DFT results

When SrAu11Ga (C2/m, monoclinic) is calculated with r2SCAN, the stiffness matrix element C44 is 29.5 GPa, the stiffness matrix element C55 is 24.3 GPa, the stiffness matrix element C66 is 14.9 GPa, the stiffness matrix element C15 is -8.4 GPa, the stiffness matrix element C25 is -6.6 GPa and the stiffness matrix element C35 is -14.6 GPa.
When NiGa2Se4 (P-3m1) is calculated with r²SCAN+rVV10, the stiffness matrix element C11 is 110 GPa, the stiffness matrix element C12 is 32.4 GPa, the stiffness matrix element C13 is 13.6 GPa, the stiffness matrix element C33 is 51.7 GPa, the stiffness matrix element C44 is 12.4 GPa and the stiffness matrix element C14 is 0.4 GPa.